DFT results

WCu (R-3m)
functional: PBEsol
electronic DOS in a window of about ±0.2 eV centered on the Fermi energy: 0.610 states/eV per atom
avg. Fermi velocity vF: 5.836 10⁵ m/s

CeRuPO (P4/nmm), at 10 GPa
functional: PBE
remark: doubtful: the average over energy may be far from the value at the Fermi level itself, and can even change the other way
electronic DOS in a window of about ±0.2 eV centered on the Fermi energy: 1.084 states/eV per atom

HfTiN (Cmmm), +1.2% uniaxial strain along [001]
functional: PBE
electronic DOS in a window of about ±0.2 eV centered on the Fermi energy: 0.473 states/eV per atom
energy difference ΔE with respect to the unstrained lattice: 2.261 meV atom⁻¹
uniaxial stress (tension positive): 4.054 GPa

VO2 (vanadium dioxide) (I41/amd)
functional: r2SCAN
electronic DOS in a window of about ±0.2 eV centered on the Fermi energy: 0.406 states/eV per atom
spin polarisation of the electronic states near the Fermi level: 100 %
maximum local spin moment: 1.128 μ_B

CoFe3B4 (Pm), -2.4% biaxial strain in the (010) plane
functional: PBEsol
electronic DOS in a window of about ±0.2 eV centered on the Fermi energy: 0.760 states/eV per atom
spin polarisation of the electronic states near the Fermi level: -75.24 %
maximum local spin moment: 1.096 μ_B

D022 vanadium trialuminide, +1.2% biaxial strain in the (001) plane
functional: r2SCAN
electronic DOS in a window of about ±0.2 eV centered on the Fermi energy: 0.219 states/eV per atom
avg. Fermi velocity vF: 1.993 10⁵ m/s
energy difference ΔE with respect to the unstrained lattice: 4.031 meV atom⁻¹
direction-averaged in-plane stress σip (positive for tension): 3.724 GPa

LaAu3InAl (P2/m)
functional: PBEsol
electronic DOS in a window of about ±0.2 eV centered on the Fermi energy: 0.455 states/eV per atom

AuIn2Sn2 (Aea2), +1.5% biaxial strain in the (001) plane
functional: r2SCAN
remark: doubtful
electronic DOS in a window of about ±0.2 eV centered on the Fermi energy: 0.414 states/eV per atom

Zr2In3Al3 (P-4m2), -1.5% uniaxial strain along [001]
functional: PBE
electronic DOS in a window of about ±0.2 eV centered on the Fermi energy: 0.513 states/eV per atom
energy difference ΔE with respect to the unstrained lattice: 1.152 meV atom⁻¹
uniaxial stress (tension positive): -1.152 GPa

ZrVC2 (R-3m), on the lattice of TiVC2
functional: PBE
electronic DOS in a window of about ±0.2 eV centered on the Fermi energy: 0.376 states/eV per atom
avg. Fermi velocity vF: 4.513 10⁵ m/s

TaRhCo2 (P4/mmm)
functional: WC
electronic DOS in a window of about ±0.2 eV centered on the Fermi energy: 0.820 states/eV per atom
avg. Fermi velocity vF: 3.160 10⁵ m/s

RhNi2Cu (Cmmm)
functional: LDA
electronic DOS in a window of about ±0.2 eV centered on the Fermi energy: 1.531 states/eV per atom
avg. Fermi velocity vF: 2.360 10⁵ m/s
maximum local spin moment: 0.121 μ_B